| formula | system | theory | remark | result |
|---|---|---|---|---|
| ZrCp(NMe2)3 adsorbed on bare Ti(0001) | molecular adsorbate, areal density 0.84 nm⁻² | r2SCAN+rVV10 | the slab's magnetism is unchecked; the slab's magnetism is probably much exaggerated; at best metastable, as a reacted form is lower in r2SCAN+rVV10; some Bader basins are ill defined | Q_Bader(adsorbate), net -2.18 e |
| bare Cu(111) | (cyclopentadienyl)tris(dimethylamido)hafnium adsorbed on a full inhibitor layer of butyl(dimethylamino)dimethylsilane (bound by SiMe2(nBu)(NMe2) → SiC8H20N* + ½ H2; 1.3 per nm²), 1.48 nm² cell | optB88-vdW//r2SCAN+rVV10 | not checked against measurements | E_ads of the molecule (negative = bound) -1.15 eV |
| the reaction CH3C(CH)OH* → CH3C(C)OH* + H* on Ir(111) | - | r2SCAN+rVV10//rev-vdW-DF2 | not checked against measurements | reaction energy for separately adsorbed reactants and products -0.58 eV |
| isolated neutral Ga–Os atom pair | pair energy minus the sum of the isolated-atom energies, lowest state found | scalar-relativistic ωB97M-V | not checked against measurements; lacks spin-orbit coupling, which matters here | energy relative to the separated atoms at R = 1 Å 173.4 eV; energy relative to the separated atoms at R = 1.1 Å 108.7 eV; energy relative to the separated atoms at R = 1.2 Å 68.88 eV; energy relative to the separated atoms at R = 1.3 Å 44.05 eV; energy relative to the separated atoms at R = 1.4 Å 28.14 eV; energy relative to the separated atoms at R = 1.5 Å 17.32 eV |